DFT-PBEsol predicts that the (010) surface of Nb2WVO8 in Cmm2 (10.2 Å film) (remark: not the ground state) has a density of states within about 0.2 eV of the Fermi level of 0.422 states/eV per atom, a spin polarisation near the Fermi level of -14.50 % and a largest spin moment on one atom of 1.494 μB. DFT (r2SCAN) predicts that the (10-10) surface of PdAuSn2 in P-3m1 (7.3 Å film) (remark: doubtful: the k-mesh, or the interpolation on it, may be too coarse) has a density of states within about 0.2 eV of the Fermi level of 0.409 states/eV per atom. DFT-PBE gives a film with its surfaces parallel to the (110) planes of LaC2 (lanthanum dicarbide) (about 14 Å thick, with Ce for the outermost La) a density of states within about 0.2 eV of the Fermi level of 1.112 states/eV per atom, a spin polarisation near the Fermi level of 64.03 % and a largest spin moment on one atom of 0.802 μB. DFT (r2SCAN) predicts that a film with its surfaces parallel to the (010) planes of ZrWSi2 (about 10 Å thick (on the ordered crystal's own axes), with Hf for the outermost Zr) has a density of states within about 0.2 eV of the Fermi level of 0.621 states/eV per atom. DFT-PBEsol predicts that rhombohedral Ni2Fe3 in R-3m has a density of states within about 0.2 eV of the Fermi level of 1.199 states/eV per atom, a spin polarisation near the Fermi level of -71.28 % and a largest spin moment on one atom of 2.703 μB. When Fe0.6Ni0.4 (alloy, Fm-3m) is measured, the ordered moment is 2.44 μB (polycrystal, for Fe, 298 K, disordered, neutron scattering). DFT (r2SCAN) gives rhombohedral Zr3N2 in R-3c a density of states within about 0.2 eV of the Fermi level of 0.386 states/eV per atom. DFT-PBE gives the (0001) surface of AuAg3 in P63/mmc (9.6 Å film) (remark: doubtful) a density of states within about 0.2 eV of the Fermi level of 0.207 states/eV per atom. r2SCAN+rVV10 predicts that alpha-zirconium monosilicide in Pnma has a density of states within about 0.2 eV of the Fermi level of 0.237 states/eV per atom. DFT-PBEsol gives the (110) surface of tetragonal CoRuTaTi in P4mm (6.4 Å film) a density of states within about 0.2 eV of the Fermi level of 0.771 states/eV per atom, a spin polarisation near the Fermi level of 17.33 % and a largest spin moment on one atom of 0.836 μB. PW91 predicts that a sheet of 1T-TiTe2 in P-3m1 (1 layer) has a density of states within about 0.2 eV of the Fermi level of 0.498 states/eV per atom. DFT-PBEsol predicts that the (0001) surface of hexagonal PtMn3 in P63/mmc (8.0 Å film) (remark: doubtful) has a density of states within about 0.2 eV of the Fermi level of 0.764 states/eV per atom. PBE+D3(BJ) predicts that the (11-20) surface of hexagonal AlAg in P-6m2 (8.9 Å film) (remark: doubtful) has a density of states within about 0.2 eV of the Fermi level of 0.436 states/eV per atom.